Simulation summary

MgK4Sb2 [R-3m] / DFT-PBE / formation energy per atom: -0.42 eV atom⁻¹
KSO4 [P-1] / r2SCAN+rVV10 / bulk modulus K: 26 GPa
VRbS2 [C2/c] / hybrid DFT (HSE06) / calculated bandgap: 1.59 eV
ZrICl [R3m] / DFT (r2SCAN) / average volume per atom: 27.3 Å3/atom
rhombohedral lanthanum nickel manganese oxide, start: HSE06 / spin-polarised G0W0 from HSE06 (with PBE+U's spin-orbit coupling added) / HSE06+G0W0 band gap with spin-orbit coupling: 3.22 eV / exchange splitting of the conduction band minimum from G0W0 on top of HSE06 including spin-orbit coupling: 0.74 eV / offset of the lowest unoccupied d level above the conduction band edge from HSE06-based G₀W₀ including spin-orbit coupling: 0.00 eV
Cu3KTe2 [C2/m] / r2SCAN+rVV10 / formation energy per atom: -0.38 eV atom⁻¹
NiLa3 [Pnma] / DFT (r2SCAN) / density: 6.48 g/cm^3 / ΔE vs. competing phases: 0 meV atom⁻¹ / E_coh per atom: 4.28 eV atom⁻¹ / D(EF): 1.08 per eV per atom
TlLiO2 [I4_1/amd] / DD-r2SCANH with spin-orbit coupling / calculated bandgap: 1.59 eV
BaS2 [C2/c] / DFT-PBE / formation energy per atom: -1.46 eV atom⁻¹
SrTlI3 [Pnma] / hybrid DFT (HSE06) / calculated smallest direct gap: 4.19 eV
pyrochlore lanthanum cerate / hybrid DFT (HSE06) / calculated smallest direct gap: 4.01 eV
RbPN2 [R-3m] / DFT-PBE / average volume per atom: 11.7 Å3/atom
Cr2ScO3Cl3 [P2_1/m] / r2SCAN+rVV10 / modulus of rigidity: 31 GPa / Young's modulus E: 75 GPa
Nb2CaO4 [Pc] / DFT (r2SCAN) / formation energy per atom: -2.90 eV atom⁻¹
SnInLiF6 [Pc] / DFT (r2SCAN) / formation energy per atom: -2.69 eV atom⁻¹
UCaF6 [P-6m2] / DFT (r2SCAN) / density: 6.50 g/cm^3 / E_coh per atom: 5.66 eV atom⁻¹